Simulation summary

crystal, symmetry, method, remark, result
Cs3IrH6, Fm-3m, SevenNet-l3i5+D3(BJ) (machine-learned potential), -, G_VRH 7.11 GPa; Young's modulus (Voigt–Reuss–Hill average) 19.83 GPa; stiffness matrix element C11 36.32 GPa; stiffness matrix element C12 28.96 GPa; stiffness matrix element C44 11.02 GPa; Poisson's ratio νH in the Hill approximation 0.395
V₃W₆Cr₂, C2/m, PET-OMat-S (machine-learned potential), -, G_VRH 98.32 GPa; Young's modulus (Voigt–Reuss–Hill average) 261.2 GPa; Poisson's ratio νH in the Hill approximation 0.328; longitudinal wave speed cL in a polycrystal 5.243 km s⁻¹; transverse sound velocity vt of the polycrystalline aggregate 2.650 km s⁻¹; Debye temperature (elastic) 361.4 K
Ni6Mn5Fe, C2/m, MEAM (force field), -, G_VRH 59.58 GPa; Young's modulus (Voigt–Reuss–Hill average) 159.3 GPa; maximum phonon frequency at Γ (simulation cell) 274.9 1/cm; ΔH_mix relative to NiFe (P2/m) and NiMn (P2/m) -2.980 meV atom⁻¹; Poisson's ratio νH in the Hill approximation 0.337; longitudinal wave speed cL in a polycrystal 5.463 km s⁻¹
MgHgZn2Se4, Cm, SevenNet-l3i5 (machine-learned potential), -, G_VRH 17.15 GPa; Young's modulus (Voigt–Reuss–Hill average) 45.99 GPa; Poisson's ratio νH in the Hill approximation 0.341; longitudinal wave speed cL in a polycrystal 3.659 km s⁻¹; transverse sound velocity vt of the polycrystalline aggregate 1.797 km s⁻¹; Debye temperature (elastic) 202.2 K
Mn3BeSe4, P-43m, DFT-PBEsol, not the ground state, G_VRH 16.99 GPa; Young's modulus (Voigt–Reuss–Hill average) 46.60 GPa; maximum phonon frequency at Γ (simulation cell) 430.4 1/cm; highest spin moment of any atom 4.309 μB; ΔH_mix relative to BeSe (F4̄3m) and MnSe (F4̄3m) 17.46 meV atom⁻¹; Poisson's ratio νH in the Hill approximation 0.371
Sr2AsBr, I41/amd, DFT-PBEsol, -, G_VRH 20.83 GPa; Young's modulus (Voigt–Reuss–Hill average) 51.32 GPa; stiffness matrix element C11 90.51 GPa; stiffness matrix element C12 13.29 GPa; stiffness matrix element C13 12.39 GPa; stiffness matrix element C33 44.94 GPa
In2ZrI6, R-3, rVV10, -, G_VRH 5.61 GPa; Young's modulus (Voigt–Reuss–Hill average) 15.05 GPa; stiffness matrix element C11 24.58 GPa; stiffness matrix element C12 13.95 GPa; stiffness matrix element C13 11.16 GPa
Ba₂AuN₂, C2/c, PET-OMat-S (machine-learned potential), -, G_VRH 14.91 GPa; Young's modulus (Voigt–Reuss–Hill average) 38.97 GPa; Poisson's ratio νH in the Hill approximation 0.306; longitudinal wave speed cL in a polycrystal 2.889 km s⁻¹; transverse sound velocity vt of the polycrystalline aggregate 1.526 km s⁻¹; Debye temperature (elastic) 171.6 K
BaVNiAs₂, I4̄m2, MACE-MPA-0 (machine-learned potential), -, G_VRH 34.34 GPa; Young's modulus (Voigt–Reuss–Hill average) 88.64 GPa; stiffness matrix element C11 113.9 GPa; stiffness matrix element C12 40.06 GPa; stiffness matrix element C13 54.84 GPa; stiffness matrix element C33 107.8 GPa
Sc₃Hf₂ZrN₆, C2/m, PET-OMat-S (machine-learned potential), -, G_VRH 155.5 GPa; Young's modulus (Voigt–Reuss–Hill average) 377.4 GPa; Poisson's ratio νH in the Hill approximation 0.213; longitudinal wave speed cL in a polycrystal 7.342 km s⁻¹; transverse sound velocity vt of the polycrystalline aggregate 4.433 km s⁻¹; Debye temperature (elastic) 643.4 K
LaNi₂In, P6₃/mmc, PET-OMat-S (machine-learned potential), -, G_VRH 27.26 GPa; Young's modulus (Voigt–Reuss–Hill average) 72.26 GPa; stiffness matrix element C11 130.5 GPa; stiffness matrix element C12 78.42 GPa; stiffness matrix element C13 39.90 GPa; stiffness matrix element C33 80.65 GPa
La2IrRhAu, Pm, MACE-MPA-0 (machine-learned potential), -, G_VRH 24.61 GPa; Young's modulus (Voigt–Reuss–Hill average) 67.26 GPa; ΔH_mix relative to La₂Rh₂Au (Cmmm) and La₂Ir₂Au (Cmmm) 1.534 meV atom⁻¹; Poisson's ratio νH in the Hill approximation 0.367; longitudinal wave speed cL in a polycrystal 3.290 km s⁻¹; transverse sound velocity vt of the polycrystalline aggregate 1.509 km s⁻¹